Q: What does DFT-r2SCAN give for Na9Li4Fe3Zr3Ti5O27 (P1)?
A: The shear modulus μ is 56 GPa and the Young's modulus is 142 GPa.

Q: What does r²SCAN+U give for K2LiTi5O12 (P1)?
A: The shear modulus μ is 26 GPa and the Young's modulus is 69 GPa.

Task: estimate the DFT-r2SCAN result for Li7Mn4Te8 (P3m1).
Answer: shear modulus μ 13 GPa and Young's modulus 36 GPa

Task: estimate the DFT-r2SCAN result for Ba6SrBr14 (R-3).
Answer: shear modulus μ 10 GPa and Young's modulus 27 GPa

Task: estimate the DFT-PBEsol result for Sc3Zr3IrSb2 (P-62m).
Answer: shear modulus μ 41 GPa and Young's modulus 109 GPa

Q: What does r²SCAN+rVV10 give for PbIn2Te4 (P4/nbm)?
A: The shear modulus μ is 14 GPa and the Young's modulus is 37 GPa.

Task: estimate the DFT-r2SCAN result for Li3NbTe4 (P-43m).
Answer: shear modulus μ 4 GPa and Young's modulus 10 GPa

Task: estimate the r²SCAN+rVV10 result for SrCaThTe4 (P2/m).
Answer: shear modulus μ 18 GPa and Young's modulus 44 GPa

Task: estimate the DFT-r2SCAN result for Fe6Al9Ge (P4/nmm).
Answer: shear modulus μ 107 GPa and Young's modulus 249 GPa

Q: What does DFT-PBEsol give for Li2NiPt6Ga3 (I4/mmm)?
A: The shear modulus μ is 70 GPa and the Young's modulus is 187 GPa.

Task: estimate the r²SCAN+rVV10 result for Fe3VS4 (P63mc).
Answer: shear modulus μ 53 GPa and Young's modulus 133 GPa

Q: What does DFT-r2SCAN give for CoNiPd6Si4 (P-62m)?
A: The shear modulus μ is 51 GPa and the Young's modulus is 140 GPa.